DFT results

At the DFT-HSE06 level, the Ca–Ca complex (Ca_{Al}–Ca_{Al}) in wurtzite aluminum nitride (space group P63mc) (charge +1, spin 3/2, about C1 symmetry, nucleus: Al with 4 N at 1.86 to 1.89 Å, 1.86 Å from the atom with the most spin) (remark: the ground state is unsure; the isotropic part lacks core polarization) shows an isotropic ²⁷Al HFCC of -9.51 MHz and a ²⁷Al dipolar hyperfine coupling b (A_∥ = a_iso + 2b) of 0.32 MHz. At the DFT-HSE06 level, the Y–vacancy complex (Y_{Al}–Va_{O}) in α-alumina (charge +1, spin 1/2, about C1 symmetry, nucleus: Al with 5 O at 1.82 to 1.95 Å, with the most spin) (remark: the isotropic part lacks core polarization) shows an isotropic ²⁷Al HFCC of 178 MHz and a ²⁷Al dipolar hyperfine coupling b (A_∥ = a_iso + 2b) of 16.2 MHz. At the r2SCAN on HSE06 geometries level, the Al–Si complex (Al_{B}–Si_{B}) in h-boron nitride (at the measured lattice, charge 0, spin 1/2, about C1 symmetry, nucleus: Al with 4 N at 1.75 to 2.07 Å, part of the defect, 2.78 Å from the atom with the most spin) (remark: the isotropic part lacks core polarization) shows an isotropic ²⁷Al HFCC of -3.60 MHz and a ²⁷Al dipolar hyperfine coupling b (A_∥ = a_iso + 2b) of 0.66 MHz.